DFT results

When a C atom (bonded to 4 Si at 1.83 to 2.06 Å; 1.8 Å from the defect's centre; 1.1 Å into the 4H-SiC from the interface at the Si face (0001) of 4H-SiC) at a Si dangling bond (backed by three C) (charge +1; 1.0 Å into the 4H-SiC from the interface at the Si face (0001) of 4H-SiC) in a stack of SiO2 on the polar faces of 4H-SiC (model 3) is calculated with HSE06 (remark: one small model of the interface), the intrinsic-atomic-orbital (IAO) charge of C (ground state) is -1.03 e.